crystal & system & theory & remark & activation energy of non-dissociative desorption at 250 °C (Arrhenius) [eV] & log10 of the rate coefficient for molecular desorption in s⁻¹ at 150 °C & log10 of the rate coefficient for molecular desorption in s⁻¹ at 250 °C \\
\hline
non-crystalline SiO$_{2}$ with 4.1 surface OH groups per square nanometer & tetrakis(dimethylamido)zirconium adsorbed on a full inhibitor layer of (dimethylamino)trimethylsilane (bound by SiMe3(NMe2) + H* → SiC3H9* + C2H7N; 2.8 per nm²), cell footprint 1.45 nm² & transition-state theory on HSE06-D3(BJ)//r2SCAN+rVV10 & not checked against measurements; one patch of a glass that a learned potential made; the slab has a lower form; with estimated vibrations & 0.66 & 11.2 & 12.7 \\